Calculated properties

| crystal | case | method | remark | molecular adsorption energy, E(surface + molecule) − E(surface) − E(molecule) [eV] |
|---|---|---|---|---|
| methylated amorphous SiO$_2$ with 2.8 × 10¹⁴ Si-CH$_3$/cm² and 1.4 × 10¹⁴ OH/cm² (SiOCH model) | tris(dimethylamino)silane adsorbed, A = 1.45 nm² per cell | optB88-vdW//r2SCAN+rVV10 | not checked against measurements; one patch of a glass that a learned potential made; the slab may have a lower form | -1.06 |
| bare Ru(0001) | phenylphosphonic acid adsorbed, 1.01 nm² cell | rev-vdW-DF2//r2SCAN+rVV10 | this method missed its lab check on desorption | -3.30 |
| bare W(110) | isopropoxodimethylaluminium adsorbed on a full inhibitor layer of aniline (bound by aniline → C6H6N* + ½ H2; 2.0 per nm²), less one molecule per cell,, 1.48 nm² cell | optB88-vdW//r2SCAN+rVV10 | not checked against measurements | -2.36 |
| a-Al$_2$O$_3$ slab with 7.2 surface OH per nm² | MoO2Cl2 adsorbed on a full inhibitor layer of pyrrole (bound by pyrrole + OH* → C4H4N* + H2O; 2.7 per nm²), less one molecule per cell,, A = 1.11 nm² per cell | r2SCAN+rVV10 | not checked against measurements; one patch of a glass that a learned potential made; the slab has a lower form | -1.24 |
| amorphous Si$_3$N$_4$ with surface densities of 4.3 NH$_2$ and 4.3 NH per nm² | N,N-dimethylaniline adsorbed, A = 1.16 nm² per cell | optB88-vdW//r2SCAN+rVV10 | not checked against measurements; one patch of a glass that a learned potential made; the reference surface relaxed to a lower form; the slab has a lower form | -0.93 |
| a-HfO$_2$ slab with 6.7 surface OH per nm² | isopropoxodimethylaluminium adsorbed, A = 1.19 nm² per cell | r2SCAN+rVV10 | not checked against measurements; includes a rearrangement of the surface; one patch of a glass that a learned potential made | -2.75 |
| bare Mo(110) | MoO2Cl2 adsorbed on a full inhibitor layer of chlorotrimethylsilane (bound by SiMe3Cl → SiC3H9* + Cl*; 2.0 per nm²), less one molecule per cell,, 1.54 nm² cell | optB88-vdW//r2SCAN+rVV10 | not checked against measurements | -4.89 |
| clean Cu(111) | pentakis(dimethylamido)tantalum adsorbed on a full inhibitor layer of acetylacetone (enol) (bound by Hacac → C5H7O2* + ½ H2; 2.7 per nm²), A = 1.48 nm² per cell | rev-vdW-DF2//r2SCAN+rVV10 | not checked against measurements | -0.57 |
| clean TiN(100) | RuO4 adsorbed on a full inhibitor layer of benzotriazole (bound by benzotriazole → C6H4N3* + ½ H2; 5.0 per nm²), less one molecule per cell,, A = 1.78 nm² per cell | optB88-vdW//r2SCAN+rVV10 | not checked against measurements; it binds more strongly between the inhibitors; the adsorbed precursor is ionized, so this holds only at about one per cell | -0.71 |